When WB2S4 (space group R-3m, #166) is calculated with HSE06 hybrid DFT, the theoretical minimum direct band gap is 2.64 eV.
We ran HSE06 hybrid DFT on YMnAsO6 (space group P312) and found that its theoretical minimum direct band gap is 4.47 eV.
We ran HSE06 hybrid DFT on Hf(SO4)2 (space group P-3m1) and found that its theoretical minimum direct band gap is 6.20 eV.
When Na4PoO5 (space group P-1) is calculated with HSE06 hybrid DFT, the theoretical minimum direct band gap is 2.82 eV.
We ran HSE06 hybrid DFT on Li2Ge2(AsO6)(AsO4) (space group R3) and found that its theoretical minimum direct band gap is 4.25 eV.
We ran HSE06 hybrid DFT on Cs2HgSnTe4 (space group I-42m, #121) and found that its theoretical minimum direct band gap is 1.89 eV.
When PaMnCSb (space group P4/nmm, #129) is calculated with HSE06 hybrid DFT, the theoretical minimum direct band gap is 0.85 eV.
We ran HSE06 hybrid DFT on Li6BP(PO4)2 (space group Imm2, #44) and found that its theoretical minimum direct band gap is 1.25 eV.